AuAl2 (space group Fm-3m), Cu migration by the vacancy mechanism, on Al's site, paired with a vacancy of Al | r²SCAN | Bader charge of Cu in the lowest-energy configuration 0.12 e | magnetic moment of Cu in the lowest-energy state 0 μB | relaxation volume in the lowest-energy state -4.3 Å3 | minimum Cu-Au distance in the ground state 2.62 Å | minimum Cu-Al distance in the ground state 2.88 Å
bare (100)-oriented copper surface, surface Cu atom (bonded to 8 Cu, and to O of the adsorbate; 0.1 Å above the adsorbate-free surface's top heavy atom) beside intact adsorbed H2O, at a coverage of 0.99/nm² | r2SCAN on r2SCAN+rVV10 geometries | Bader charge on Cu in the ground state 0.16 e | Bader charge of Cu with the core hole (hole charge included) 0.65 e